First-principles data

InGaSb4 in Cm, no spin by r2SCAN+rVV10 => calculated bandgap 0.00 eV
AgHg6AlTe8 in P-42m by r2SCAN+rVV10 => formation energy per atom -0.22 eV atom⁻¹
PdCuC in P1 by DFT-r2SCAN => magnetic moment 0.00 μ_B/atom
HgMnS2 in Pna21, transition: Néel by HSE06 fit to orders => mean-field Néel temperature T_N from HSE06 energy mapping 294 K, Curie-Weiss temperature from HSE06 energy mapping -322 K, width of the magnon spectrum from mapping HSE06 energies of magnetic orders onto a spin model 31 meV, magnon speed from a fit to HSE06 energies of magnetic configurations 12.7 km s⁻¹
Ta2S5 in C2/m by DFT-r2SCAN => atomic volume 22.7 Å3/atom
Al7C in R-3 by DFT-r2SCAN => magnetic moment 0.00 μ_B/atom
InAl(BO3)2 in R32 by DFT-r2SCAN => compression modulus 198 GPa
NbCuSiSb in P4/nmm by r2SCAN+rVV10 => theoretical density 7.52 g/cc, E_compound − E_competing phases 192 meV atom⁻¹, crystal binding energy relative to isolated atoms 4.84 eV atom⁻¹, N(E_F) 0.34 per eV per atom
Ta3Fe2Si in C2/m by DFT-r2SCAN (remark: the magnetic order is undecided) => maximum local moment m_max 2.45 μB, magnetisation μ_0M 0.00 T, absolute DOS spin polarization at E_F 0.00 %, energy of the lowest non-ferromagnetic order relative to the ferromagnetic state -17 meV per magnetic atom
Nb8Co4C9 in C2/m by DFT-PBEsol => shear modulus G 149 GPa, Young's modulus E 374 GPa
Al2SiTe in I-42d by AFQMC on cohesion (against r2SCAN+rVV10) => cohesive energy correction ΔE_coh from AFQMC -0.09 eV atom⁻¹
Ca2Fe3RuGe4(001) in P1 by DFT-r2SCAN => surface energy σ 1.17 J/m^2